Simulation summary

## ZnHfMg (P4/nmm, tetragonal), (100) face, slab thickness = 6.4 Å
r2SCAN+SOC results
remark: doubtful: it includes the strain energy of another functional's geometry
surface energy γ: 1.5 J m⁻²

## gallium arsenide (P4_2/mnm, tetragonal), (100) face, slab thickness = 10.4 Å
r2SCAN results
surface energy γ: 0.5 J m⁻²
experiment: GaAs (F-43m): surface energy = 0.73 J/m² (single crystal, (110) face, indentation bend fracture)